When monoclinic PbGe3Se2Te2 [Cm] is calculated with DFT (PBEsol), the E_f is -0.22 eV/atom.

We ran MACE-MPA-0 (machine-learned potential) on HfZrSb [C2/c] and found that its average volume per atom is 22.3 Å³/atom.